First-principles data

PBEsol ΔSCF on r2SCAN+rVV10 geometries gives a surface Ru atom (bonded to 9 Ru, and to C of the adsorbate; 0.1 Å above the adsorbate-free surface's top heavy atom; one of 2 alike) beside the adsorbed product of the step ZnEt* → Zn* + Et* (earlier: ZnEt2 dissociates at its bond to Et) on clean (0001) surface of ruthenium (adsorbate coverage of 0.99 per nm²) (remark: its lab check passed, but had no case like this; the product may have lower forms) a core-level Ru 3d5/2 binding energy (from the Fermi level, calibrated to one measured line) of 279.79 eV and a core-level Ru 3d5/2 binding-energy shift (relative to the substrate's own line) of -0.20 eV.